Computed values

threefold-coordinated oxygen vacancy adjacent to two Sc atoms in 4 nm HfO₂ on 3.35 nm SiO₂ / VASP (PBEsol, Makov-Payne) / binding energy (BE): 1.71 eV / memory window: 2.88 V / common logarithm of the retention lifetime in seconds: 5.18 / common logarithm of the time to erase in seconds: -3.70